compound, space group, case, theory, result
BaCa2Mg9, C2/m, "Sn substituting for Mg (site 2 of 3), 1 in 27", optPBE-vdW, mean density of states in a window of roughly ±0.4 eV centred on E_F 0.627 states/eV per atom
Ca6SnO8, "Fm-3m, No. 225", "Bi incorporated on the Sn sublattice (Bi(Sn)), 1 out of 4", DFT-PBEsol, net spin magnetic moment per cell 0.998 μ_B; largest atomic spin magnetic moment 0.172 μ_B